DFT results

ordered ScTe0.5Se0.5 [R3m], I_Te defect, 14.3% I substitution by r2SCAN+SOC → mean density of states in a window of roughly ±0.4 eV centred on E_F 0.571 states/eV per atom
Ti3HfCN3 [Amm2], neutral N vacancy (next to 1 Hf and 5 Ti), 32-atom cell by HSE06 hybrid DFT → mean density of states in a window of roughly ±0.4 eV centred on E_F 0.297 states/eV per atom
La3Ru [Pnma], Os substituting for Ru, 1 in 8 by optB86b-vdW → mean density of states in a window of roughly ±0.4 eV centred on E_F 1.176 states/eV per atom
MnAl [P4/mmm], Ni substituting for Mn, 12.5% Ni by DFT (PBEsol) → mean density of states in a window of roughly ±0.4 eV centred on E_F 0.617 states/eV per atom, spin polarisation near the Fermi level -37.33 %, net μ_spin per cell 15.02 Bohr magnetons, largest local magnetic moment (spin contribution) 2.422 Bohr magnetons